Computed values

SnInAg2 in P4/mmm, No. 123, (001) plane strained biaxially by +3%; PET-MAD-S 1.6 (machine-learned potential); cell volume per atom 21.5 Å3/atom
HgCdS2 in P3m1, No. 156; B3PW91; calculated minimum vertical band gap 1.366 eV
ReMoW2S8 in P3m1, No. 156; PBE+D3(BJ); enthalpy of formation -0.83 eV/atom
SnGeSeTe in Pmc21, No. 26, (100) plane strained biaxially by -2%; HSE03; calculated minimum vertical band gap 0.803 eV